DFT results

crystal & symmetry & functional & remark & share of the equilibrium shape on its main form of face [%] \\
\hline
orthorhombic ZrOsAl & Amm2, No. 38 & r²SCAN & 37% if the elements aren't told apart & 22 \\
monoclinic Hf$_4$ON & P2$_1$/c, No. 14 & r²SCAN & 33% if the elements aren't told apart & 26.3 \\
tetragonal La$_4$Sb$_2$Te & I-42d, No. 122 & r²SCAN+rVV10 & 41% if the elements aren't told apart & 18 \\
Nb5Mo & C2/m & r²SCAN+rVV10 & 67% if the elements aren't told apart & 24.6 \\
tetragonal Sc$_5$SiS$_4$ & I4/m, No. 87 & r²SCAN+rVV10 & 93% if the elements aren't told apart & 59 \\
Ta2CN & P4/mmm & r²SCAN & 100% if the elements aren't told apart & 68 \\
tetragonal Fe$_8$Ni & I4/mmm, No. 139 & PBEsol & 54% if the elements aren't told apart & 31 \\
tetragonal Y$_4$AsSe$_3$ & I4/mmm, No. 139 & r²SCAN+rVV10 & 98% if the elements aren't told apart & 64 \\
monoclinic Cu$_2$HgIn$_2$S$_5$ & Cm, No. 8 & r²SCAN+rVV10 & 42% if the elements aren't told apart & 21 \\
rhombohedral Ca$_2$Ni$_3$Rh & R-3m, No. 166 & r²SCAN+rVV10 & 37% if the elements aren't told apart & 29 \\
monoclinic Fe$_2$Ni$_3$ & C2/m, No. 12 & r²SCAN & 55% if the elements aren't told apart & 32 \\
trigonal Fe$_2$Co$_3$Si & P-3m1, No. 164 & r²SCAN & 70% if the elements aren't told apart & 40 \\